Calculated properties

With MACE-MPA-0 (machine-learned potential), we obtain for Pb2SSe2Sn (P-3m1) a shear modulus (Hill average) of 21.23 GPa, a Young's modulus (Hill average) of 55.23 GPa, an elastic constant C11 of 73.09 GPa, an elastic constant C12 of 27.50 GPa, an elastic constant C13 of 37.80 GPa and an elastic constant C33 of 63.09 GPa. With PET-OMat-S (machine-learned potential), we obtain for GeLu2Ni2Si (P-6m2) a shear modulus (Hill average) of 55.33 GPa, a Young's modulus (Hill average) of 141.1 GPa, an elastic constant C11 of 215.3 GPa, an elastic constant C12 of 91.88 GPa, an elastic constant C13 of 75.17 GPa and an elastic constant C33 of 103.4 GPa.